Crystal, Space group, Functional, Result
NbMoGe, Pnma, r2SCAN meta-GGA, plasma frequency 3.65 eV; rms Fermi velocity 3.52 ×10⁵ m/s; resistivity times mean free path 14.1 ×10⁻¹⁶ Ω m²; lowest plasma frequency 3.09 eV; highest plasma frequency 4.34 eV; resistivity times mean free path along best axis 10.7 ×10⁻¹⁶ Ω m²
Fr₃ZnF₆, "Fm-3m, No. 225", r2SCAN meta-GGA, "sizes of spin moments (with spin-orbit coupling, Zn) 0.23 μB; net spin moment (with spin-orbit coupling) 0.94 μB per formula unit"
Li2YMnSe4, P2/m, HSE06 hybrid DFT, computed gap of one spin 2.45 eV
Sr₂Pt₃O₉, "I23, No. 197", r2SCAN meta-GGA, mean Bader basin volume (Sr) 17.9 Å³; mean Bader basin volume (Pt) 11.7 Å³; mean Bader basin volume (O) 13.2 Å³
NaNp₂Cl₈, "C2/m, No. 12", r2SCAN+U, "electrons per atom (filled shells, Np 6d) 1.9; electrons per atom (filled shells, Np 5f) 3.9; band centre from the valence band top (filled shells, Np 5f) -1.28 eV; electrons per atom (filled shells, Cl 3p) 5.4; band centre from the valence band top (filled shells, Cl 3p) -2.86 eV"
Hf₂Cr₄Zn₃C₃, "C2/c, No. 15", r2SCAN meta-GGA, plasma frequency 1.38 eV; rms Fermi velocity 1.44 ×10⁵ m/s; resistivity times mean free path 42.3 ×10⁻¹⁶ Ω m²; lowest plasma frequency 1.31 eV; highest plasma frequency 1.50 eV; resistivity times mean free path along best axis 38.6 ×10⁻¹⁶ Ω m²
ordered Sr₀.₅Ca₀.₅WO₄, "I-4m2, No. 119", r2SCAN meta-GGA, hole mass (in the ab plane) 5.2 m_e; hole mass (along c) 9.3 m_e
Ca₂Pd₂Ag₃, "C2/m, No. 12", r2SCAN meta-GGA, "electrons per atom (filled shells, Pd 4d) 9.6; band centre from the Fermi level (filled shells, Pd 4d) -2.68 eV; electrons per atom (filled shells, Ag 4d) 9.9; band centre from the Fermi level (filled shells, Ag 4d) -4.81 eV"
La2NiSnO6, P21/c, r2SCAN+U, elastic constant (C46) 3.6 GPa
Sc₃IrCu, "Cmcm, No. 63", r2SCAN meta-GGA, volume 18.7 Å³ per atom
Sc4BBr5, C2/m, r2SCAN meta-GGA, mean Bader charge (Sc) 1.59 e; mean Bader charge (B) -2.52 e; mean Bader charge (Br) -0.77 e
Ni₄Pt₃, "I4/mmm, No. 139", r2SCAN meta-GGA, states at the Fermi level 0.84 per eV per atom
Pd2CuZn5, I4/mmm, r2SCAN meta-GGA, quadrupole coupling size (Cu) 10.8 MHz; highest NQR line (Cu) 5.41 MHz
C₃H₅N₇O₅, "P2₁, No. 4", r2SCAN+rVV10 shifted to the HSE06 gap, refractive index at long wavelengths 1.74; electronic permittivity 3.03; refractive index at 589 nm 1.78; birefringence at long wavelengths 0.231; birefringence at 589 nm 0.234; Abbe number 26
Ca₂Cu₄AgGa₃, "P-4m2, No. 115", r2SCAN meta-GGA, resistivity times mean free path along worst axis 17.5 ×10⁻¹⁶ Ω m²
Fr₂Rh₃O₄, "Fmmm, No. 69", r2SCAN meta-GGA, mean Bader charge (Fr) 0.85 e; mean Bader charge (Rh) 0.76 e; mean Bader charge (O) -0.99 e
CuZn₂TeO₆, "P2₁/c, No. 14", r2SCAN shifted to the HSE06 gap, refractive index at long wavelengths 2.02; electronic permittivity 4.09; refractive index at 589 nm 2.08; birefringence at long wavelengths 0.115; birefringence at 589 nm 0.150; Abbe number 23
Cs₂Rb₄Au₂O, "I4/mmm, No. 139", r2SCAN meta-GGA, absorption of a small sphere in water (400 to 700 nm) 5.3 μm²/μm³; absorption of a small sphere in water (700 to 1350 nm) 32 μm²/μm³
Sr₂NiPtZn₆, "Fm-3m, No. 225", r2SCAN meta-GGA, interband ε2 (3 eV) 15; interband ε2 (5 eV) 6.0
Ta₃SeI₃Br₄, "P3m1, No. 156", r2SCAN+rVV10, mean Bader basin volume (Ta) 14.8 Å³; mean Bader basin volume (Se) 27.7 Å³; mean Bader basin volume (I) 37.5 Å³; mean Bader basin volume (Br) 31.1 Å³
BaHfSe3, C2221, r2SCAN+rVV10, states at the Fermi level 0.015 per eV per atom
Ti₂Ir₃In, "P4/mmm, No. 123", r2SCAN meta-GGA, states at the Fermi level per eV per atom of its element (Ti 3d) 0.88; states at the Fermi level per eV per atom of its element (Ir 5d) 0.29; states at the Fermi level per eV per atom of its element (In 5s) 0.042; states at the Fermi level per eV per atom of its element (In 5p) 0.086
Ta3CAs, Cmcm, r2SCAN meta-GGA, mean Bader basin volume (Ta) 14.2 Å³; mean Bader basin volume (C) 11.2 Å³; mean Bader basin volume (As) 19.6 Å³
Ni₅Pt, "Cmmm, No. 65", r2SCAN meta-GGA, "electrons per atom (filled shells, Ni 3d) 8.8; band centre from the Fermi level (filled shells, Ni 3d) -2.29 eV; electrons per atom (filled shells, Pt 5d) 9.1; band centre from the Fermi level (filled shells, Pt 5d) -4.07 eV"
Mg₄Sn₃, "Immm, No. 71", r2SCAN meta-GGA, elastic constant (C44) 6.5 GPa; elastic constant (C55) 3.9 GPa; elastic constant (C66) 14.5 GPa
PrPdHg, "P-62m, No. 189", r2SCAN meta-GGA, wavelength (dip in reflectance) 480 nm; reflectance (dip in reflectance) 43 %
NiPtGa₄, "P4/mmm, No. 123", r2SCAN meta-GGA, nearest neighbours (Ni–Ga) 2.44 Å; nearest neighbours (Pt–Ga) 2.57 Å
Sr₃Ag₄In₂, "C2/m, No. 12", r2SCAN meta-GGA, nearest neighbours (Ag–In) 2.82 Å; nearest neighbours (Sr–Ag) 3.25 Å
La₂RhGe₃, "P6/mmm, No. 191", r2SCAN meta-GGA, interband ε2 (3 eV) 13; interband ε2 (5 eV) 9.9
YAg₄In, "F-43m, No. 216", r2SCAN meta-GGA, reflectance (450 nm) 72 %; reflectance (550 nm) 76 %; reflectance (633 nm) 76 %; reflectance (650 nm) 75 %
KTlReBr₆, "P-31c, No. 163", r2SCAN+rVV10, electron density of states mass 14 m_e; effective density of conduction states at 300 K 1.3e+21 per cm³; distance to the next conduction band of its spin 0.00 eV; hole mass 3.5 m_e; hole density of states mass 5.6 m_e; effective density of valence states at 300 K 3.3e+20 per cm³
Rb₂CaFeF₆, "I4/mmm, No. 139", HSE06 hybrid DFT, sizes of the largest moments within atomic spheres (Fe) 3.46 μB